Calculated properties

Within BEEF-vdW, Rh4P4Se3S (R3) is found to have an absorption edge at α = 10 μm⁻¹ of 1.575 eV, a reflectivity at 589 nm of 54.04 %, a RI at 589 nm of 5.402, a k (589 nm) of 2.454, a RI at 193 nm of 1.190 and a k (193 nm) of 1.878.
hexagonal URhIn (10-10) (P-62m) (12.3-Å-thick slab) was studied in DFT-PBEsol, where its γ_surf equals 1.5 J/m².
tetragonal MnGaGe (001) (I4/mmm) (23.0-Å-thick slab) was studied in DFT-PBEsol, where its density of electronic states g(E) within roughly 0.2 eV on either side of the Fermi level equals 0.650 states/eV per atom, its electron spin polarization in an energy window around E_F equals -39.64 % and its largest single-site spin moment (m_max) equals 2.029 μ_B.
Within DFT-HSE06, tetragonal ScZrRuAg (P4mm) is found to have a density of electronic states g(E) within roughly 0.4 eV on either side of the Fermi level of 0.602 states/eV per atom.
Within DFT-PBEsol, the (100) surface of Cs2TlVSe4 (I-42m) (4.2 Å film) is found to have a calculated minimum direct energy gap of 1.660 eV.
Within DFT-HSE06, monoclinic Cd5Zn2Se7 (Cm) is found to have a calculated largest gap near E_F of 1.554 eV and a calculated HOMO-LUMO gap of 1.554 eV.
Neutral V_Nb in cubic Nb3Sb (Pm-3n) (32-atom host supercell, Sb-rich regime) was studied in optB88-vdW (remark: doubtful: it includes the strain energy of another functional's geometry), where its defect formation energy equals 1.8 eV.
The (100) surface of ZrTa2C (Cmmm) (4.8 Å film) was studied in PBEsol+SOC, where its workfunction equals 4.3 eV.
MoSi2-type Ti2Pd (I4/mmm) was studied in MS-PBEl, where its density of electronic states g(E) within roughly 0.4 eV on either side of the Fermi level equals 0.701 states/eV per atom.
Within HSE12, orthorhombic Zr5In3 (110) (Fmmm) (10.2-Å-thick slab) is found to have a workfunction of 4.2 eV.
Neutral Sc_Zn in tetragonal Sc2Zn2Sn (P4/mbm) (calculated in a cell of 30 atoms) was studied in r²SCAN+SOC, where its density of electronic states g(E) within roughly 0.4 eV on either side of the Fermi level equals 0.514 states/eV per atom.
Within DFT (LDA), neutral V_Cd (site 4 of 4) in monoclinic Cd4SnS3Te2 (Cm) (30-atom simulation cell, with respect to the elemental phases) (remark: doubtful: it includes the strain energy of another functional's geometry) is found to have a defect formation energy of 0.8 eV.
Within DFT-PBEsol, tetragonal LuFe2Si2 (100) (I4/mmm) (3.9-Å-thick slab) is found to have a net spin moment of 0.6 μ_B/atom.
Within DFT-r2SCAN, Ti_Ta (site 2 of 4) in monoclinic Ta7Mo (P2/m) (site fraction 1/28) is found to have an a-axis lattice constant of 2.860 angstrom, a cell parameter along the b axis of 9.235 angstrom, a c-axis lattice parameter of 5.446 angstrom, a mean distance between the dopant and its 8 nearest neighbours of 2.836 angstrom and a change in cell volume per atom of -0.193 %.
Within HSE03, monoclinic CoPd2 (001) (C2/m) (11.9-Å-thick slab) is found to have a calculated bandgap energy of 0.0 eV.
Within DFT-r2SCAN, the (010) surface of Nb2CoSi2 (C2/m) (5.5 Å film) is found to have a workfunction of 4.5 eV.
Te_Sb in chalcopyrite ZnGeSb2 (site fraction 1/16) was studied in DFT-HSE06, where its calculated largest gap near E_F equals 0.344 eV and its calculated HOMO-LUMO gap equals 0.000 eV.
Within DFT-PBEsol, neutral V_Zn in rhombohedral ScZnGaO4 (R3m) (28-atom simulation cell, with respect to the elemental phases) is found to have a defect formation energy of 6.0 eV.
Within HSEsol, a sheet of monoclinic GaAlSe3 (C2/m) (N = 2 layers) is found to have a calculated minimum direct energy gap of 2.456 eV.
Within DFT-HSE06, tetragonal KTlCl4 (001) (I41/a) (7.5-Å-thick slab) is found to have a calculated minimum direct energy gap of 4.205 eV.
Within DFT-PBEsol, tetragonal Ta2MnRu3 (P4/mmm) is found to have an a-axis lattice constant of 3.133 angstrom, a c-axis lattice parameter of 9.049 angstrom, a ρ of 13.46 g/cc, an average nearest-neighbor distance ⟨d_NN⟩ of 2.659 angstrom and a mean interatomic distance between tantalum and its 14 nearest neighbouring atoms of 2.872 angstrom.
hexagonal Li2NbVSe4 (11-20) (P-6m2) (3.4-Å-thick slab) was studied in DFT-r2SCAN (remark: doubtful: it includes the strain energy of another functional's geometry), where its γ_surf equals 0.7 J/m².
The (111) surface of Hf2Ru6C (Fm-3m) (4.6 Å film) was studied in DFT-r2SCAN, where its density of electronic states g(E) within roughly 0.2 eV on either side of the Fermi level equals 1.427 states/eV per atom.
Within DFT (LDA), trigonal RuIr2Co2 (10-10) (P-3m1) (6.9-Å-thick slab) (remark: doubtful: it includes the strain energy of another functional's geometry) is found to have a γ_surf of 3.7 J/m².
Within DFT-r2SCAN, hexagonal La3CoGa3Ge2 (P-62m) is found to have an a-axis lattice constant of 7.286 angstrom, a c-axis lattice parameter of 4.331 angstrom, a ρ of 6.924 g/cc, an average nearest-neighbor distance ⟨d_NN⟩ of 2.805 angstrom and a minimum atomic pair distance r_min of 2.680 angstrom.
Within DFT-r2SCAN, Zn_Co in hexagonal CoNiCu2 (P-6m2) (25% Zn-doped) is found to have an a-axis lattice constant of 2.489 angstrom, a c-axis lattice parameter of 16.70 angstrom, a mean distance between the dopant and its 12 nearest neighbours of 2.548 angstrom and a change in cell volume per atom of 1.176 %.
Within r²SCAN+rVV10, N_Se (site 5 of 7) in monoclinic W3ReSSe7 (Pm) (14.3% N-doped) is found to have an a-axis lattice constant of 5.572 angstrom, a cell parameter along the b axis of 3.219 angstrom, a c-axis lattice parameter of 12.88 angstrom, a mean distance between the dopant and its 3 nearest neighbours of 2.030 angstrom and a change in cell volume per atom of -5.477 %.
Within DFT-HSE06, tetragonal WMn2Ga (110) (P4/mmm) (8.4-Å-thick slab) (remark: doubtful: it includes the strain energy of another functional's geometry) is found to have a γ_surf of 1.5 J/m².
Within optB88-vdW, Bi_Nb in monoclinic Ba2LaNbO6 (C2/m) (site fraction 1/4) (remark: doubtful: it includes the strain energy of another functional's geometry) is found to have a substitution energy E_sub of 7.8 eV.
Neutral V_P (site 5 of 5) in monoclinic Ga6AlP5As2 (Cm) (calculated in a cell of 42 atoms) was studied in DFT-HSE06, where its calculated largest gap near E_F equals 0.755 eV, its calculated HOMO-LUMO gap equals 0.458 eV, its total spin moment per cell equals 1 μ_B and its largest single-site spin moment (m_max) equals 0.166 μ_B.
Within TASK, trigonal KRhSe2 (10-10) (P-3m1) (16.5-Å-thick slab) is found to have an electron affinity (EA) of 1.9 eV.
Tl_In (site 1 of 2) in monoclinic In3GaAl2Sb6 (P2) (site fraction 1/6) was studied in r²SCAN+D3(BJ)-ATM, where its substitution energy E_sub equals 0.7 eV.